Calculated properties

Calculations on TiSiO4 in Cmmm with B3LYP yield a calculated VBM–CBM gap of 2.99 eV.